First-principles data

interstitial B at the metastable form of the coincidence interface of tetragonal MoSi2(110) with O-terminated α-quartz SiO2(0001), area per solute 1.59 nm², supercell with 9:7 surface cells, rotation angle 19°, in-plane strains in SiO2 of 4.4% and 4%
functional: DFT (r2SCAN)
remark: not checked against measurements; an idealized interface, with no sites tried inside the SiO2; the partner has distorted; the clean interface may be only metastable; the host has moments that may be an artifact
E_seg at the most stable site, relative to a bulk MoSi2 interstitial site (negative = bound): -2.08 eV

anatase TiO2 (I41/amd), Al on Ti's site next to N on O's site, charge +1, spin 1/2, about Cs symmetry, nucleus: N with 1 O at 1.33 Å, 1 Al at 1.88 Å and 1 Ti at 1.95 Å, part of the defect and with the most spin
functional: r2SCAN on HSE06 geometries
¹⁴N quadrupole coupling constant e²qQ/h: -5.07 MHz
site spin magnetisation (Voronoi-cell integration): 0.630 electrons

gas-phase ligand exchange between Sn(CH3)Cl and Al(CH3)3 to form Sn(CH3)2 and Al(CH3)2Cl
functional: collision-limit rate theory on ωB97M-V//ωB97X-D3(BJ)
remark: not checked against measurements; no saddle was found, and the real rate may be far lower
upper limit to log₁₀ k at 100 °C (high-pressure limit, k in cm³ molecule⁻¹ s⁻¹): -9.5
upper limit to log₁₀ k at 200 °C (high-pressure limit, k in cm³ molecule⁻¹ s⁻¹): -9.5
upper limit to log₁₀ k at 300 °C (high-pressure limit, k in cm³ molecule⁻¹ s⁻¹): -9.5
upper limit to log₁₀ k at 400 °C (high-pressure limit, k in cm³ molecule⁻¹ s⁻¹): -9.5

BCl3/β-Si3N4(10-10) adsorption system with site densities of 4.5 per nm² for NH2 and 4.5 per nm² for NH, molecular adsorption, coverage 0.76 nm⁻²
functional: RPBE-D3//r2SCAN+rVV10
remark: not checked against measurements
adsorption energy (negative if bound): -1.63 eV

the gas-phase protolysis Nb(NH2)3F2 + NH3 → Nb(NH2)4F + HF
functional: collision-limit rate theory on ωB97M-V//ωB97X-D3(BJ)
remark: this method missed its lab check on rates; no saddle was found, and the real rate may be far lower
log10 of an upper bound on the fraction of collisions that lead to reaction at 100 °C in the high-pressure limit: -14.6
log10 of an upper bound on the fraction of collisions that lead to reaction at 200 °C in the high-pressure limit: -11.6
log10 of an upper bound on the fraction of collisions that lead to reaction at 300 °C in the high-pressure limit: -9.6
log10 of an upper bound on the fraction of collisions that lead to reaction at 400 °C in the high-pressure limit: -8.1

TiN(100) (clean surface), Zr atom (in C9H24N3Zr; bonded to 3 N, and to N of the surface) of the adsorbed product of the step Zr(NEtMe)4 → Zr(NEtMe)3* + NEtMe*, at a coverage of 0.86/nm²
functional: PBEsol ΔSCF on r2SCAN+rVV10 geometries
remark: not checked against measurements; the product may have lower forms; less sure for a transition metal in a compound
core-level Zr 3d5/2 binding-energy shift (relative to Zr bonded to 4 N in gaseous Zr(NEtMe)4, after adding the adsorbate-free surface's work function): -1.99 eV

a-Ga-Zn-O (cation ratio Ga:Zn = 1:5), Zn atom (bonded to 4 O at 1.92 to 2.02 Å) (the higher in coupling of 2 such), defect-free quenched configuration #5
functional: HSE06 on r2SCAN geometries
remark: such values missed their lab check; a learned potential made the glass; the sign means little, as η is near 1
⁶⁷Zn quadrupole coupling C_Q (eQV_zz/h): 11.9 MHz

reaction AlH(CH3)2* → AlH(CH3)* + CH3* on Al-terminated RuAl(100) precovered with 3.1 (Cp) per nm², slab area 1.61 × 10⁻¹⁴ cm² per cell
functional: rev-vdW-DF2
remark: this method missed its lab check on clean surfaces' barriers; any barrier to entering the layer is left out; no saddle, and the path may rise further
top of the proposed energy profile, with the gas-phase reactant as the zero of energy: -0.45 eV

Mo–O bond cleavage in MoO2(OH)-OMoO2OH (a cluster model of MoO3) by F⁻ in aqueous solution, +2 explicit H₂O, c(etchant) = 1 mol/L, metal first coordinates the entering group, alternative to the most favorable path found
functional: LC-ωPBE-D3(BJ)/SMD//B3LYP-D4
remark: this method missed its lab check; the metal has fewer neighbors than in many solids, so may react far more easily than its film; the metal may hold too few waters; ωB97M-V's barriers on metals are below measured ones; forms with a further bridge, which can be much lower, were left out
effective activation Gibbs energy at 25 °C (maximum rise above the lowest preceding minimum, reactants included): 44.4 kJ/mol

H2 adsorbed at 11.0 Cl nm⁻² precoverage on the Al-terminated γ-TiAl(110) surface, slab area 1.37 × 10⁻¹⁴ cm² per cell
functional: rev-vdW-DF2
remark: the surface itself rearranges; the layer rearranges into a lower form than its reference; may include a further rebuilding of the surface; the layer is metastable
hydrogen–hydrogen bond length in the adsorbate: 0.75 Å

adlayer of IrCp on Ir(100), slab area 1.19 × 10⁻¹⁴ cm² per cell
functional: rev-vdW-DF2
remark: a forced packing, past saturation
work function at a coverage of 5.0 per nm²: 4.23 eV
average net Bader charge on each adsorbate at 5.0 nm^-2: -0.05 e

HfO2 (Pca21), F on O's site next to Y on Hf's site, in its lowest form at each charge
functional: DFT (r2SCAN)
remark: not checked against measurements
(0/-2) charge transition level above the VBM: 4.82 eV
∂(ε(0/-2) − E_VBM)/∂P: 14 meV/GPa
rate of change with pressure of EC − ET for the (0/-2) level: -3 meV/GPa